ScSn3 in Pm-3m | r²SCAN | modulus of rigidity: 13 GPa | Young's modulus E: 36 GPa